RPBE on r2SCAN geometries run on Ru2Al3 in I4/mmm, solute Sc atoms, rich limits from the elemental reference phases or the onset of spontaneous vacancy formation, neglecting secondary compound phases (remark: the same calculation in r2SCAN missed its lab check; this route is in doubt) finished: Q (V_Ru mechanism, equilibrium, Ru-rich, from the most stable site) = 7.15 eV, Ru-rich equilibrium activation enthalpy of diffusion via V_Al, with its most stable site as the zero of energy = 2.83 eV, Al-rich equilibrium activation enthalpy of diffusion via V_Ru, with its most stable site as the zero of energy = 3.12 eV, Q (V_Al mechanism, equilibrium, Al-rich, from the most stable site) = 4.42 eV